First-principles data

## RuRh, (10-11) film, about 9 Å thick ({20-21} on the underlying hexagonal axes), with Pt for the outermost Rh
DFT-PBEsol results
mean distance to the nearest neighbour: 2.565 Å
height between the outermost atoms: 8.707 Å
distance from a replaced site to the nearest atom of the rest of the film: 2.565 Å

## Nb3GaC2 (P63/mmc), Hf substituting for Nb (3-fold site), 1 in 24
DFT-PBEsol results
density of states within about 0.4 eV of the Fermi level: 0.316 states/eV per atom

## RhCo3N (Pm-3m), neutral N vacancy, 40-atom cell
DFT-PBEsol results
density of states within about 0.4 eV of the Fermi level: 1.210 states/eV per atom
spin polarisation near the Fermi level: -46.14 %
largest spin moment on one atom: 1.781 μB

## SrAuAs (P-6m2), (11-20) surface, 4.4 Å film
HSE12s results
remark: doubtful: this k-mesh is coarse for a metal
electron affinity: 2.85 eV

## antiperovskite Co3MgC
DFT (r2SCAN) results
density of states within about 0.4 eV of the Fermi level: 0.674 states/eV per atom
spin polarisation near the Fermi level: -4.67 %
largest spin moment on one atom: 0.859 μB

## MoTa2(100) surface (C2/m, no. 12), slab thickness = 8.0 Å
hybrid DFT (HSE06) results
theoretical band gap: 0.00 eV

## Ag3Pt2Pd3 (Amm2, no. 38)
rMS-RPBEl results
density of states within about 0.4 eV of the Fermi level: 0.816 states/eV per atom

## ZnMoNb2(110) surface (P4/mmm, no. 123), slab thickness = 9.2 Å
rev-vdW-DF2 results
remark: doubtful: it includes the strain energy of another functional's geometry
surface energy: 2.40 J/m²

## 4Hb-tantalum disulfide (P6_3/mmc, no. 194)
OFR2 results
density of states within about 0.4 eV of the Fermi level: 0.524 states/eV per atom

## Bi2CaO4(001) surface (C2/m, no. 12), slab thickness = 6.1 Å
DFT-PBEsol results
electron affinity: 3.28 eV

## NaLiZnTe2 (P3m1), (11-20) surface, 11.0 Å film
hybrid DFT (HSE06) results
electron affinity: 2.93 eV

## lutetium scandate (LuScO3) (P6_3/mmc, no. 194)
DFT (r2SCAN) results
volume: 13.2 Å³ per atom

## CrCaF5 (C2/c, no. 15), O at the F position (site 2 of 3), 1/20 substitution
DFT-PBEsol results
net spin moment of the cell: 11 μB
largest spin moment on one atom: 2.465 μB

## Al2CuNi3Hf2(11-20) surface (P3m1, no. 156), slab thickness = 6.1 Å
r2SCAN+rVV10 results
surface energy: 2.48 J/m²

## Ga2IrSc, thin (110)-oriented layer, roughly 8 angstroms thick, using the ordered phase's crystallographic axes, outermost scandium atoms replaced by hafnium
hybrid DFT (HSE06) results
work function: 3.76 eV

## CsRbSe (P4/nmm)
DFT-PBEsol results
elastic constant C44: 5.34 GPa
Poisson's ratio (Hill average): 0.314
longitudinal speed of sound in a polycrystal: 2.496 km/s
transverse speed of sound in a polycrystal: 1.298 km/s
elastic Debye temperature: 122.0 K

## GaBAl3N5 (Cm, no. 8)
hybrid DFT (HSE06) results
theoretical band gap: 4.28 eV

## Sc3RuCoGa4 (P3), neutral Sc vacancy, 27-atom cell
DFT (r2SCAN) results
mean outward shift of the defect site's first shell of neighbours: -0.063 Å
largest shift of a host atom: 0.205 Å

## MoVTa(100) surface (P4/nmm, no. 129), slab thickness = 7.8 Å
DFT (r2SCAN) results
mean distance to the nearest neighbour: 2.572 Å
distance between the film's outermost nuclei: 6.097 Å
shortest distance between two atoms: 2.412 Å

## B2 RuAl (Pm-3m)
hybrid DFT (HSE06) results
density of states within about 0.4 eV of the Fermi level: 0.588 states/eV per atom

## ordered PbS0.6Se0.4 (I4/mmm, no. 139)
DFT-PBEsol results
remark: doubtful: the gap is so narrow that the bands may be crossed or inverted
theoretical band gap: 0.14 eV

## Sn3CuPd12 (P4/mmm, no. 123), neutral Cu on the Pd site (site 2 of 5), 32 atoms per supercell
r2SCAN+SOC results
density of states within about 0.4 eV of the Fermi level: 0.600 states/eV per atom

## AgPtCuAl5 (Cmcm)
MACE-MPA-0 (machine-learned potential) results
formation energy: -0.25 eV per atom

## Ga4In2Te5Se (Cm, no. 8)
rVV10 results
remark: without LO-TO splitting
highest zone-center phonon: 256 cm⁻¹